DFT results

PdAuIn2 (space group Fm-3m) was studied in hybrid DFT (HSE06) (remark: doubtful: it includes the strain energy of another functional's geometry), where its heat of formation equals -0.4 eV/atom.
Within DFT (r2SCAN), tetragonal Cu4 Sc1 Y3 (space group P4/mmm) is found to have a heat of formation of -0.2 eV/atom.
rhombohedral La2 Mg1 O6 Si1 (space group R-3) was studied in SevenNet-l3i5 (machine-learned potential), where its heat of formation equals -3.1 eV/atom.
monoclinic S1 Se4 Te1 Zr3 (space group Cm) was studied in r2SCAN+rVV10, where its heat of formation equals -1.5 eV/atom.